Simulation summary

compound; case; method; remark; result
α-cristobalite SiO2(101) surface with 4.9 single silanols/nm²; etch step (*O)SiF3 + HF(g) → *OH + SiF4(g) (HF breaking the last Si-O back bond), 1.63 nm² cell; r²SCAN+rVV10; charges from the smooth valence density; "Bader charge of the reacting O atom at the transition state -1.56 e; Bader charge of the reacting Si atom at the transition state 3.29 e; Bader charge of the reacting F atom at the transition state -0.79 e; Bader charge of the reacting H atom at the transition state 0.70 e"
amorphous Al2O3 with 7.2 OH per nm²; "reaction O-[C4H12NSi]* + MoOCl4 → O-MoOCl3* + [C4H12NSi]Cl at a full inhibitor layer of bis(dimethylamino)dimethylsilane (bound by SiMe2(NMe2)2 + H* → SiC4H12N* + C2H7N; 1.8 per nm²), less one molecule per cell,, 1.11 nm² cell"; r²SCAN+rVV10; "an unconfirmed saddle; one patch of a glass that a learned potential made; other bonds change too; the slab has a lower form"; "Bader charge of the reacting O atom at the transition state -1.08 e; Bader charge of the reacting Si atom at the transition state 2.99 e; Bader charge of the reacting Mo atom at the transition state 2.52 e; Bader charge of the reacting Cl atom at the transition state -0.74 e"